First-principles data

DFT (PBEsol) run on ilmenite-type zinc metastannate(0001) surface in R-3, #148, 14.0 Å thick finished: surface energy per unit area = 0.5 J/m^2
DFT (PBEsol) run on N3 Sc2 Y1(010) surface in Immm, #71, 6.9 Å thick finished: E_vac − E_CBM = 3.3 eV
DFT (PBEsol) run on La1 O6 Sc1 Y2 in Cm, #8 finished: formation enthalpy = -3.5 eV/atom
DFT (PBE) run on SrTiO3 in P4/mmm, N substituting for O (site 2 of 2), under +1% of biaxial strain in the (001) plane, 16.7% N finished: calculated widest DOS gap near the Fermi level E_F = 0.704 eV, calculated energy separation between the highest filled and lowest empty states = 0.000 eV; vs experimental value: undoped SrTiO3 (Pm-3m): band gap 3.2 eV (298 K)
r2SCAN+D3(BJ) run on Br8 Cd1 Li3 Na3 in C2/m, #12 finished: electron effective mass m* = 0.41 mₑ
PBEsol+D3 run on zinc-blende GaN in F-43m, (110) surface, 9.5 Å film finished: E_vac − E_CBM = 4.1 eV; vs experimental value: GaN (P63mc): electron affinity 4.1 eV (n-type)
PET-OMat-S (machine-learned potential) run on InGaZnO4 in R3m, (11-20) surface, 8.3 Å film finished: surface energy per unit area = 1.0 J/m^2
r2SCAN meta-GGA run on MgCdZnO3 in P3m1, (11-20) surface, 7.8 Å film (remark: doubtful: it includes the strain energy of another functional's geometry) finished: surface energy per unit area = 1.6 J/m^2
DFT (PBE) run on niobium diarsenide(100) surface in C2/m, #12, 16.4 Å thick finished: work function = 4.6 eV
SevenNet-0 (machine-learned potential) run on Al2 As1 Bi2 In1 in Cm, #8 finished: cell volume per atom = 31 Å3/atom
PET-OMat-S (machine-learned potential) run on Cu1 Ni2 Sn1 in Ama2, #40 finished: bulk modulus K = 147 GPa
PET-OMat-S (machine-learned potential) run on θ-Al2Cu in I4/mcm, (101) surface, 3.8 Å film finished: surface energy per unit area = 1.1 J/m^2